Computed values

W4Si3Ge (space group C2/m); OFR2; density of states within about 0.2 eV of the Fermi energy: 0.575 states/eV per atom
ZrCuGe2 (space group P4/nmm); mBEEF; density of states within about 0.2 eV of the Fermi energy: 0.395 states/eV per atom
Ga3Al2N2Sb3 (space group I-4m2); PET-MAD-S 1.6 (machine-learned potential); elastic stiffness constant C11: 69.21 GPa; elastic stiffness constant C12: 88.08 GPa; elastic stiffness constant C13: 70.15 GPa; elastic stiffness constant C33: 106.8 GPa; elastic stiffness constant C44: 23.56 GPa
B33 NiTi (space group Cmcm), (001) plane strained biaxially by -0.5%; r2SCAN; density of states within about 0.2 eV of the Fermi energy: 0.488 states/eV per atom; avg. Fermi velocity vF: 2.675 10⁵ m/s; strain energy: 0.332 meV/atom; average of the two in-plane principal stresses (tension taken as positive): -0.950 GPa
GaAl3SbAs3 (space group R3m), -3.6% uniaxial deformation along [1-100]; r2SCAN; average volume per atom: 23.9 Å3/atom
SnB2TiO6 (space group R-3), -1.6% biaxial strain in the (11-20) plane; PBEsol; total (electronic + ionic) dielectric constant: 81.0
Ag2CaPbBr6 (space group R3); PBEsol (remark: doubtful); reciprocal of the direction-averaged inverse hole effective mass: 0.923 m_0
In3Al2N2As3 (space group R3m); r2SCAN (remark: without LO-TO splitting); highest Γ-point phonon frequency: 695 1/cm
Cu3AsS4 (space group P-43m), -1% uniaxial deformation along [110]; HISS; strain energy: 0.556 meV/atom; uniaxial normal stress (compression negative): -0.977 GPa
Pb4CdSTe4 (space group R-3m), (0001) plane strained biaxially by -1.6%; r2SCAN (remark: without LO-TO splitting); highest Γ-point phonon frequency: 194 1/cm
ZrTiS4 (space group Imma); SevenNet-0 (machine-learned potential); maximum phonon frequency at Γ (simulation cell): 324.4 1/cm
Ta3Ga (space group Pm-3n); MACE-MPA-0 (machine-learned potential); lowest optical phonon frequency at Γ (imaginary shown as negative): 26.58 1/cm
SrSnF6 (space group R-3), at the lattice parameters of BaSnF6; PBEsol; calculated lowest direct bandgap: 4.658 eV
YAu3B2 (space group P6/mmm); PET-OMat-S (machine-learned potential); ΔHf: 0.11 eV per atom
Ta2WNi (space group P4/mmm); HSE06; average volume per atom: 15.6 Å3/atom
YTlSe2 (space group P63/mmc), (0001) plane strained biaxially by -1%; r2SCAN; average volume per atom: 28.8 Å3/atom
K2AcLaO4 (space group P2/m); HSE06; average electron effective mass: 0.45 m_0
Cd3Se2Te (space group Imm2); r2SCAN; ΔHf: -0.69 eV per atom
NbRhNi4 (space group F-43m); PBEsol+SOC; density of states within about 0.4 eV of the Fermi energy: 1.210 states/eV per atom
LaPt2CuSi2 (space group P-3m1); AM05; density of states within about 0.2 eV of the Fermi energy: 0.542 states/eV per atom
NaLiH2 (space group P4/mmm); WC (remark: doubtful: it includes the strain energy of another functional's geometry); excess enthalpy over a mechanical mixture of Fm-3m LiH and Fm-3m NaH: 65.20 meV/atom
Ag2B2SSe3 (space group C2); TM; average volume per atom: 17.7 Å3/atom
K2H6GeO6 (space group R-3); mBJ; average electron effective mass: 0.58 m_0
Cd3Be3S2Se4 (space group P3m1); PBEsol; average electron effective mass: 0.17 m_0